DFT results

formula & symmetry & theory & remark & energy of mixing from SrAg2Te2 and SrAg2S2 in the I4/mmm structure [meV/atom] \\
\hline
orthorhombic ordered SrAg2Te1.5S0.5 & Amm2 & PET-MAD-S 1.6+D3(BJ) (machine-learned potential) & doubtful: the cell and its end members may not have kept one structure & 22.32 \\